{"compound": "monoclinic ZrSi2O6", "space_group": "C2, No. 5", "method": "DFT-PBE", "average distance from the Zr site to its 4 nearest neighbors [Å]": 1.965}
{"compound": "ZrTi5C2N2", "space_group": "C2", "method": "DFT-r2SCAN", "average distance from the Zr site to its 4 nearest neighbors [Å]": 2.238}